Computed values

amorphous indium gallium zinc oxide with an atomic ratio of In:Ga:Zn = 1:1:4, Ga atom (bonded to 4 O; 2.35 Å from the defect) at interstitial H (charge -1; as a hydroxyl; nearest metals Ga at 2.4 Å, Ga at 2.6 Å, Ga at 2.6 Å, Zn at 2.7 Å and Zn at 2.8 Å) | LAK on r2SCAN geometries (remark: such values missed their lab check; a learned potential made the glass; it may ionize in a larger cell; metals trap two of the electrons, and in HSE06 such forms are almost never as stable as charge +1; includes a lasting rearrangement of the glass) | nuclear quadrupole coupling constant C_Q of ⁷¹Ga -8.5 MHz
a free-standing (100) film of 6 cation layers cut from monoclinic (P21/c) Hf0.5Zr0.5O2, Hf and Zr in alternate planes, with 1 × (O replaced by 2 F) on each face per 27 Å² cell | HSE06 on r2SCAN+rVV10 geometries (remark: not checked against measurements) | absolute difference in E_vac between the top and bottom surfaces 0.01 eV
reaction Hf(CH3O)(MeCp)2(CH3)(NH2)* → Hf(CH3O)(MeCp)2(CH3)(NH)* + H* on Hf/N-terminated HfN(100) | harmonic transition-state theory on rev-vdW-DF2 (remark: this method missed its lab check on barriers; DFT didn't follow the whole path) | log10 of the forward rate constant in s⁻¹ at 200 °C 3.5 | log10 of the forward rate constant in s⁻¹ at 300 °C 5.2 | log10 of the forward rate constant in s⁻¹ at 400 °C 6.4 | 300 °C reverse rate constant per site at unit coverages, log10(k/s⁻¹) 3.6
wurtzite AlN (P63mc), S on N's site next to Zr on Al's site, charge -1, spin 1/2, about C1 symmetry, nucleus: S with 3 Al at 2.18 to 2.19 Å and 1 Zr at 2.42 Å, part of the defect, 2.42 Å from the atom with the most spin | DD-PBE0 on HSE06 geometries (remark: the ground state is unsure; the isotropic part lacks core polarization) | ³³S Fermi contact hyperfine coupling -10.6 MHz | b(³³S) [A∥ = a + 2b] -0.34 MHz